zinc-blende gallium arsenide, magnesium-on-gallium substitution adjacent to gallium on the arsenic site, net charge -1 e | DFT (r2SCAN) (remark: such values missed their lab check, which had only other elements; one k-point can split like atoms by about 0.3 eV) | initial-state Ga 2p core-level binding energy shift relative to the pristine crystal for an atom 1.5 Å from the defect center: -0.98 eV | Ga 2p ΔBE (initial state, defective minus perfect crystal, 2-atom average at 2.9 Å from the defect center): -0.73 eV | initial-state Ga 2p core-level binding energy shift relative to the pristine crystal for an atom 3.0 Å from the defect center: -0.75 eV | Ga 2p ΔBE (initial state, defective minus perfect crystal, 2-atom average at 4.3 Å from the defect center): -0.29 eV | Ga 2p ΔBE (initial state, defective minus perfect crystal, 3-atom average at 5.2 Å from the defect center): -0.15 eV